PBEsol gives AlGa4P2As3 (R3m, #160) a volume of 21.7 Å³/atom.